{"compound": "La3TiSb5", "space_group": "P63/mcm, No. 193", "method": "r2SCAN meta-GGA", "remark": "doubtful: the k-mesh, or the interpolation on it, may be too coarse", "electronic DOS in a window of about ±0.4 eV centered on the Fermi energy [states/eV per atom]": 0.368}
{"compound": "PdNiAu6", "space_group": "I4/mmm, No. 139", "system": "(001) in-plane biaxial strain of +1%", "method": "GGA-PBEsol", "mean atomic volume [A^3/atom]": 16}
{"compound": "MnIr2Al4", "space_group": "R-3m, No. 166", "method": "MACE-MPA-0 (machine-learned potential)", "G_Hill [GPa]": 74.46, "Hill Young's modulus E_H [GPa]": 193.0, "elastic tensor component C11 [GPa]": 280.3, "elastic tensor component C12 [GPa]": 118.8, "elastic tensor component C13 [GPa]": 82.57, "elastic tensor component C33 [GPa]": 292.1}
{"compound": "Hf2PtNiSi4", "space_group": "Pm, No. 6", "system": "(001) in-plane biaxial strain of -0.75%", "method": "r2SCAN meta-GGA", "electronic DOS in a window of about ±0.2 eV centered on the Fermi energy [states/eV per atom]": 0.249, "strain-induced change in total energy [meV per atom]": 1.218, "average in-plane stress (σ_xx + σ_yy)/2 (tensile > 0) [GPa]": -1.782}
{"compound": "PbHg3S2Se2", "space_group": "Pmm2, No. 25", "system": "Aem2 configuration", "method": "rev-vdW-DF2", "remark": "doubtful: it includes the strain energy of another functional's geometry", "configurational energy (Fmm2 ordering taken as zero) [meV per atom]": -2.096}
{"compound": "GeF4", "space_group": "C2/c", "method": "HSE06+D3", "electron band mass [m₀]": 0.73}
{"compound": "Sr2CdH6", "space_group": "P-3m1", "system": "on the lattice of Sr2MgH6", "method": "SevenNet-0 (machine-learned potential)", "elastic tensor component C44 [GPa]": 28.91, "ν_H": 0.297, "v_L (polycrystal) [km/s]": 4.162, "transverse acoustic velocity v_T in polycrystalline form [km/s]": 2.236, "Debye temperature from elastic constants [K]": 322.7}
{"compound": "AlBiTe", "space_group": "Pnma, No. 62", "method": "GGA-PBEsol", "heat of formation [eV atom⁻¹]": -0.2}
{"compound": "Ti7Cr6", "space_group": "R-3m, No. 166", "method": "GGA-PBEsol", "electronic DOS in a window of about ±0.4 eV centered on the Fermi energy [states/eV per atom]": 1.192}
{"compound": "ordered La2Ni2GeAs0.5P0.5", "space_group": "Imm2, No. 44", "system": "+1.6% [010] uniaxial strain", "method": "r2SCAN meta-GGA", "electronic DOS in a window of about ±0.4 eV centered on the Fermi energy [states/eV per atom]": 0.653, "strain-induced change in total energy [meV per atom]": 1.651, "axial stress under uniaxial loading (tensile positive) [GPa]": 1.694}
{"compound": "ordered W0.25Mo0.75Se0.75Te1.25", "space_group": "P3m1, No. 156", "method": "rev-vdW-DF2", "mean atomic volume [A^3/atom]": 23}
{"compound": "BeZnSiGeAs4", "space_group": "C2", "system": "C2 order", "method": "GGA-PBEsol", "heat of formation [eV atom⁻¹]": -0.2}